{"formula": "In2AuAgZr8", "sg": "C2/m", "case": "(001) in-plane biaxial strain of +1%", "xc": "HSE06", "mean atomic volume [Å³/atom]": 22}